DFT results

Task: estimate the SG4 result for Mg2GeO4 (magnesium orthogermanate) [No. 122].
Answer: calculated band gap 3.30 eV
When Mg2GeO4 (spinel, Fd-3m) is measured, the optical gap is 5.1 eV (film, spectroscopic ellipsometry).